Calculated properties

1. NiPdCa3 (010) surface [P2_1/m], slab thickness = 4.2 Å: DFT (PBEsol) surface energy σ 0.74 J m-2
2. MoYN3 (100) surface [Ama2], slab thickness = 5.6 Å: PET-OMAD-S (machine-learned potential) surface energy σ 1.38 J m-2
3. Ga2Pd3Mg3 (110) surface [Cmcm], slab thickness = 7.7 Å: PET-OMAD-S (machine-learned potential) surface energy σ 1.10 J m-2
4. Ga3RhSr (100) surface [I4mm], slab thickness = 6.5 Å: r2SCAN+SOC (remark: doubtful: it includes the strain energy of another functional's geometry) surface energy σ 0.97 J m-2
5. ScZrPtPd [F-43m], (110) surface, 4.6 Å film: MS1 (remark: doubtful: it includes the strain energy of another functional's geometry) surface energy σ 1.30 J m-2
6. Al2Ti (010) surface [Pmmn], slab thickness = 9.4 Å: DFT (r2SCAN) surface energy σ 1.65 J m-2
7. magnesium acetylide (110) surface [P4_2/mnm], slab thickness = 11.1 Å: DFT (PBEsol) surface energy σ 0.80 J m-2
8. HfAs (001) surface [Cmcm], slab thickness = 10.9 Å: DFT (r2SCAN) surface energy σ 1.88 J m-2
9. Sc7Y3 (110) surface [C2/m], slab thickness = 9.0 Å: PET-OMat-S (machine-learned potential) surface energy σ 1.01 J m-2
10. GaRhLa (100) surface [P4/nmm], slab thickness = 6.4 Å: DFT (PBEsol) surface energy σ 1.11 J m-2
11. In8Ag (100) surface [I4/mmm], slab thickness = 4.9 Å: DFT-LDA (remark: doubtful: it includes the strain energy of another functional's geometry) surface energy σ 0.64 J m-2
12. ZnY6Se5 (010) surface [C2/m], slab thickness = 12.1 Å: hybrid DFT (HSE06) (remark: doubtful: it includes the strain energy of another functional's geometry) surface energy σ 0.88 J m-2
13. AgYSe2 (11-20) surface [P-3m1], slab thickness = 12.1 Å: DFT-LDA (remark: doubtful: it includes the strain energy of another functional's geometry) surface energy σ 0.73 J m-2
14. Sc3CP (110) surface [Cmcm], slab thickness = 6.6 Å: optPBE-vdW (remark: doubtful: it includes the strain energy of another functional's geometry) surface energy σ 1.74 J m-2
15. Sc2Ni3Zn [P63/mmc], (10-10) surface, 12.9 Å film: optB88-vdW (remark: doubtful: it includes the strain energy of another functional's geometry) surface energy σ 2.12 J m-2
16. WTa4 (100) surface [I4/m], slab thickness = 3.6 Å: r2SCAN+SOC surface energy σ 3.10 J m-2